{"formula": "Cs2RuCl4F2", "sg": "I4/mmm, No. 139", "xc": "r2SCAN+rVV10", "computed band gap [eV]": 0.8}
{"formula": "SrAlF5", "sg": "P21/c, No. 14", "xc": "DFT (r2SCAN)", "bulk over shear modulus": 2.02, "longitudinal sound speed [km/s]": 5.50, "transverse sound speed [km/s]": 3.01, "mean sound speed [km/s]": 3.35, "Debye temperature [K]": 429, "minimum lattice thermal conductivity [W/(m K)]": 1.2}
{"formula": "C9H8N4", "sg": "P21, No. 4", "xc": "r2SCAN+rVV10 shifted to the HSE06 gap", "onset of direct absorption at 1 per μm [eV]": 2.99, "computed onset above band gap [eV]": 0.14, "onset of direct absorption at 10 per μm [eV]": 2.99, "direct absorption at 589 nm [per μm]": 0.00, "efficiency of an ideal solar cell 0.5 μm thick by direct absorption [%]": 4.4}
{"formula": "UNi2Ge2", "sg": "I4/mmm, No. 139", "xc": "DFT (r2SCAN)", "field gradient Vzz (Ni) [×10²¹ V/m²]": 1.03, "field gradient's asymmetry (Ni)": 0.00, "quadrupole coupling size (Ni) [MHz]": 4.02, "highest NQR line (Ni) [MHz]": 2.01, "field gradient Vzz (Ge) [×10²¹ V/m²]": 8.27, "field gradient's asymmetry (Ge)": 0.00}
{"formula": "C11H19NO4", "sg": "P1, No. 1", "xc": "r2SCAN+rVV10", "elastic constant (C45) [GPa]": 2.7, "elastic constant (C46) [GPa]": 0.0, "elastic constant (C56) [GPa]": -1.8}
{"formula": "La2Ni3RuGe4", "sg": "P-4m2", "xc": "DFT (r2SCAN)", "formation energy [eV per atom]": -0.7}
{"formula": "FeNi5Cu2", "sg": "I4/mmm, No. 139", "xc": "DFT (r2SCAN)", "shear modulus [GPa]": 88.8, "Young's modulus [GPa]": 232, "Poisson ratio": 0.31, "density [g/cm³]": 9.08, "hydrostatic bulk modulus [GPa]": 199, "universal anisotropy index": 1.2}
{"formula": "Na3ThI7", "sg": "Cm, No. 8", "xc": "r2SCAN+rVV10", "energy above hull [meV/atom]": 67, "cohesive energy [eV/atom]": 3.18, "density [g/cm³]": 4.24, "formation energy with spin-orbit coupling [eV/atom]": -1.359}
{"formula": "GdMoO5", "sg": "P21/c, No. 14", "xc": "DFT (r2SCAN)", "mean spins with what they induce (Gd) [μB]": 7}
{"formula": "inverse spinel MgGa2O4", "sg": "P4122, No. 91", "xc": "DFT (r2SCAN)", "energy above hull [meV/atom]": 0.0, "cohesive energy [eV/atom]": 5.07, "density [g/cm³]": 5.35, "experimental value": "MgGa2O4 (spinel, Fd-3m): density 5.298 g/cm³ (X-ray density)"}
{"formula": "C8H7F3O6PbS", "sg": "P-1, No. 2", "xc": "r2SCAN+rVV10 shifted to the HSE06 gap", "onset of direct absorption at 1 per μm [eV]": 3.37, "computed onset above band gap [eV]": 0.10, "onset of direct absorption at 10 per μm [eV]": 3.61, "direct absorption at 589 nm [per μm]": 0.00, "efficiency of an ideal solar cell 0.5 μm thick by direct absorption [%]": 1.8}
{"formula": "ZrTiSn", "sg": "Pnma, No. 62", "xc": "DFT (r2SCAN)", "sizes of spin moments (with spin-orbit coupling, Ti) [μB]": 0.87, "net spin moment (with spin-orbit coupling) [μB per formula unit]": 1.09}
{"formula": "Y3IrIn", "sg": "Fmmm, No. 69", "xc": "DFT (r2SCAN)", "states at Fermi level with spin-orbit coupling [per eV per atom]": 0.71}
{"formula": "TlMnTiCl6", "sg": "Cc, No. 9", "xc": "r2SCAN+U+rVV10", "field gradient Vzz (Ti) [×10²¹ V/m²]": 8.85, "field gradient's asymmetry (Ti)": 0.34, "quadrupole coupling size (Ti) [MHz]": 52.9, "highest NQR line (Ti) [MHz]": 11.2}
{"formula": "Y5Ge2Sb", "sg": "I4/mcm, No. 140", "xc": "DFT (r2SCAN)", "states at Fermi level with spin-orbit coupling [per eV per atom]": 0.66}
{"formula": "C16H40Br6Mg4O5", "sg": "I-4, No. 82", "xc": "r2SCAN+rVV10", "nearest neighbours (H–C) [Å]": 1.09, "nearest neighbours (C–O) [Å]": 1.45, "nearest neighbours (Mg–O) [Å]": 1.96, "nearest neighbours (Mg–Br) [Å]": 2.59}